First-principles data

Ag2CdSSe3Sn (space group Cm) / r2SCAN / average volume per atom 27.1 Å³/atom
Ag2Al2La (space group I4/mmm), external pressure of 6 GPa / HSEsol / calculated energy band gap 0.00 eV
CsKTe (space group P42/mmc) / PBEsol+D3(BJ) / CBM effective mass 0.31 m0
SiTiZr (space group I4/mmm), biaxial ε∥ = +1.2%, (001) plane / HSE06 / average volume per atom 17.7 Å³/atom
Al6HfOs3Ti2 (space group Imm2) / PBEsol0 (remark: doubtful) / calculated energy band gap 1.24 eV
NaCl-type baria, biaxial ε∥ = -1%, (001) plane / PBEsol / lowest ω_opt(Γ) (< 0 if imaginary) 51.23 cm⁻¹
CdCo2MgO4 (space group R3m) / PBEsol+DMFT (remark: not the ground state) / largest local d moment surviving at long times in the paramagnet 2.858 μ_B / max. d-shell μ_inst 2.883 μ_B
potassium indium double tungstate (space group P-3m1), fixed RbInW2O8 cell / GW (G0W0@r2SCAN) / calculated energy band gap 6.82 eV
calcium trisulfide (space group Aea2), biaxial ε∥ = -0.75%, (001) plane / r2SCAN / calculated energy band gap 1.18 eV
1T-HfSe2 (space group P-3m1), -1% uniaxial strain along [0001] / r2SCAN+D3(BJ) / strain energy 0.362 meV per atom / σ (uniaxial, tension positive) -0.394 GPa
CaBi2HfO6 (space group R3) / r2SCAN (remark: doubtful) / directionally averaged hole effective mass (harmonic mean) 3.066 m0
GaLaNY2 (space group P4/mmm) / r2SCAN+SOC / formation energy -1.04 eV/atom
NiPt2Te6 (space group R-3) / HSE12 / calculated energy band gap 0.00 eV
Hg2Mg2SeTe3 (space group P-4m2) / r2SCAN (remark: without LO-TO splitting) / highest Γ-point phonon frequency 283 cm⁻¹
Ba2AgAu4As3 (space group P-4m2), on the lattice of Ba2AgAu4Sb3 / PBEsol+D3(BJ) / electronic DOS in a window of about ±0.2 eV centered on the Fermi energy 0.320 states/eV per atom
F6In2RbY (space group R3) / PBEsol / elastic tensor component C33 2.88 GPa / elastic tensor component C44 6.93 GPa / Voigt-Reuss-Hill Poisson ratio ν_VRH 0.277 / polycrystalline longitudinal elastic wave velocity vl 1.758 km/s / aggregate shear-wave velocity VS 0.976 km/s / Debye characteristic temperature from elastic data 117.0 K